Computed values

formula  space group  theory  result
Ta2O3(TeO3)2  P21/c  DFT-r2SCAN  b-axis electron effective mass 1.8 m_0; electron effective mass m_e* at 2° from a 1.9 m_0; effective electron mass at 2° to the ab-plane normal 10 m_0
ordered K1.5Li0.5Se  Ibam  r2SCAN+rVV10  a-axis electron effective mass 0.30 m_0; b-axis electron effective mass 0.34 m_0; m_e* along c 0.36 m_0
Te3Cl2  P21/c  r2SCAN+rVV10  b-axis electron effective mass 1.1 m_0; effective electron mass at 5° to the c direction 1.9 m_0; conduction-band effective mass 5° off the bc-plane normal 2.6 m_0
stannite Cu2CdGeSe4  I-42m  DFT-r2SCAN  m_e* in the ab plane 0.055 m_0; m_e* along c 0.044 m_0
BaSr4Au2O8  I4/mmm  DFT-r2SCAN  m_e* in the ab plane 0.44 m_0; m_e* along c 1.2 m_0
C6H14O  C2/m  r2SCAN+rVV10  b-axis electron effective mass 0.87 m_0; effective electron mass at 29° to the [101] direction 1.2 m_0; effective electron mass at 17° to the [10−1] direction 1.3 m_0
Zn2PtBr8  C2/m  r2SCAN+rVV10  electron effective mass perpendicular to the bc plane 5.8 m_0; b-axis electron effective mass 11 m_0; m_e* along c 18 m_0
CsCaAs  P4/nmm  r2SCAN+rVV10  m_e* in the ab plane 0.45 m_0; m_e* along c 1.1 m_0
GeV2I6  C2/m  r2SCAN+U+rVV10  b-axis electron effective mass 0.38 m_0; conduction-band effective mass 4° off the bc-plane normal 1.2 m_0; effective electron mass at 4° to the c direction 2.6 m_0
Li3Nd2(BO3)3  P21/c  DFT-r2SCAN  effective electron mass at 13° to the [101] direction 2.8 m_0; effective electron mass at 16° to the [10−1] direction 3.7 m_0; b-axis electron effective mass 5.7 m_0
MgHgP2O7  P-1  DFT-r2SCAN  electron effective mass m_e* (11° off the b-axis) 0.48 m_0; effective electron mass at 13° to the [1−11] direction 0.71 m_0; effective electron mass at 23° to the [10−1] direction 0.79 m_0
Rb2EuMgBi2  P-4m2  r2SCAN+rVV10  m_e* in the ab plane 0.38 m_0; m_e* along c 0.47 m_0
CuMnTe4O10  P42/nbc  r2SCAN+U  m_e* along c 20 m_0
Na2Sn2Ge2O7  P-3  DFT-r2SCAN  m_e* in the ab plane 0.44 m_0; m_e* along c 0.96 m_0
K2MnU3O12  R-3m  r2SCAN+U  m_e* in the ab plane 10 m_0; m_e* along c 3.2 m_0
CsK2MnBr5  I4/mcm  r2SCAN+U+rVV10  m_e* in the ab plane 5.7 m_0; m_e* along c 5.1 m_0